GdCdZn intermetallic (P6_3/mmc, hexagonal) by r²SCAN -> net magnetization 2.56 Bohr magnetons per atom
Sc2Zr5O13 (scandium zirconium oxide) (Cm, monoclinic) by GGA-PBE -> net magnetization 0.00 Bohr magnetons per atom
CaLa2Cu2O6 (calcium lanthanum copper oxide) (I4mm, tetragonal) by r²SCAN -> net magnetization 0.00 Bohr magnetons per atom
RhAsTe (Pca21) by r²SCAN+rVV10 -> net magnetization 0.00 Bohr magnetons per atom
Li2SrSi2 (lithium strontium silicide) (I4/mmm, tetragonal) by r²SCAN -> net magnetization 0.00 Bohr magnetons per atom
LiNi5Si2 (lithium nickel silicide) (P4/mmm, tetragonal) by LDA -> net magnetization 0.00 Bohr magnetons per atom
Cd3MnTe4 (cadmium manganese telluride) (Pmn2_1, orthorhombic) by r²SCAN+rVV10 -> net magnetization 0.00 Bohr magnetons per atom
ScMg3 intermetallic (Pm-3m, cubic) by GGA-PBEsol -> net magnetization 0.00 Bohr magnetons per atom
NaYS2 (sodium yttrium sulfide) (R-3m, rhombohedral) by HSEsol -> net magnetization 0.00 Bohr magnetons per atom
K2LiYSb2 (potassium lithium yttrium antimonide) (P-4m2, tetragonal) by r²SCAN -> net magnetization 0.00 Bohr magnetons per atom
BiAc4O4Br (Cm, monoclinic) by r²SCANh -> net magnetization 0.00 Bohr magnetons per atom
MnPdF4 (Pmn21) by r²SCAN+U -> net magnetization 0.00 Bohr magnetons per atom
CaCO3 (P212121) by r²SCAN -> net magnetization 0.00 Bohr magnetons per atom
Cs2ZnSnS4 (cesium zinc tin sulfide) (C2, monoclinic) by r²SCAN+rVV10 -> net magnetization 0.00 Bohr magnetons per atom
A15 Mo3Ga (Pm-3n) by GGA-PBE -> net magnetization 0.00 Bohr magnetons per atom
Ca3OsH6 (Cmc21) by r²SCAN -> net magnetization 0.00 Bohr magnetons per atom
CsGdZnO3 (cesium gadolinium zinc oxide) (Cmcm, orthorhombic) by r²SCAN -> net magnetization 0.00 Bohr magnetons per atom
SbBrO2F6 (P2/c, monoclinic) by r²SCAN+D4 -> net magnetization 0.00 Bohr magnetons per atom
Sc3In3Sn4 intermetallic (Amm2, orthorhombic) by r²SCAN -> net magnetization 0.00 Bohr magnetons per atom
Li4Ba3As4 (lithium barium arsenide) (Immm, orthorhombic) by HSE -> net magnetization 0.00 Bohr magnetons per atom
KDyS2 (potassium dysprosium sulfide) (R-3m, rhombohedral) by vdW-DF3-opt2 (remark: 4f moments left out) -> net magnetization 0.00 Bohr magnetons per atom
BaIn2Cl6 (P-6c2) by r²SCAN -> net magnetization 0.00 Bohr magnetons per atom
K2O2 (potassium oxide) (Cmce, orthorhombic) by r²SCAN -> net magnetization 0.00 Bohr magnetons per atom
NaBiTi2O6 (sodium bismuth titanium oxide) (Cmc2_1, orthorhombic) by r²SCAN+rVV10 -> net magnetization 0.00 Bohr magnetons per atom